Calculated properties

| Formula | Symmetry | System | Method | Result |
|---|---|---|---|---|
| klockmannite copper(II) selenide | - | at 6 GPa | revPBE+SOC | calculated band gap Eg 0.0 eV |
| SnSiO4 | I41/amd | - | PBEsol | enthalpy of formation -2.2 eV atom⁻¹ |